Calculated properties

At the DFT-r2SCAN level, Ag5Bi2O6 in #162 shows a first-neighbor distance r(Ag–O) of 2.09 angstrom and a first-neighbor distance r(Bi–O) of 2.30 angstrom.
According to DFT-r2SCAN, Ba4O12Ta2TiZn in #141 has a Ba 5p orbital occupancy per atom of 5.9, a barycentre of the filled part of the Ba 5p band referenced to the valence band edge E_v of -10.58 eV, a Zn 3d orbital occupancy per atom of 9.9, a barycentre of the filled part of the Zn 3d band referenced to the valence band edge E_v of -4.36 eV, a Ti 3d orbital occupancy per atom of 2.0 and a barycentre of the filled part of the Ti 3d band referenced to the valence band edge E_v of -3.40 eV.